Calculated properties

Compound  Symmetry  System  Functional  Result
zinc-blende InP  F-43m  -3% biaxial strain in the (001) plane  DFT (LDA)  strain energy Es 14.02 meV atom⁻¹; average in-plane stress (tensile positive) -3.099 GPa
Ca2SiO4  P21/c  -4.5% uniaxial strain parallel to [100]  MACE-MPA-0+D3(BJ) (machine-learned potential)  strain energy Es 9.670 meV atom⁻¹; stress along the uniaxial loading direction (positive for tension) -4.870 GPa
HfZr2TiO8  Cmm2  +2.4% biaxial strain in the (001) plane, other dimensions held  DFT (PBE)  strain energy Es 16.02 meV atom⁻¹; average in-plane stress (tensile positive) 8.192 GPa
W4S7Se  P3m1  (0001) in-plane biaxial strain of +1.6%  PBE+D3(BJ)  strain energy Es 8.036 meV atom⁻¹; average in-plane stress (tensile positive) 4.420 GPa